{"compound": "amorphous SiO2 surface with an OH density of 4.1 nm⁻²", "system": "reaction O-Si(OEt)3* + H2O → O-Si(OH)(OEt)2* + EtOH (co-reactant's ligand exchange; following O-H* + Si(OEt)4 → O-Si(OEt)3* + EtOH; the grafted Si is bonded to one O of the surface), 1.45 nm² cell", "method": "r²SCAN+rVV10", "remark": "one patch of a glass that a learned potential made", "lower limit of the transition-state imaginary frequency [cm^-1]": 420}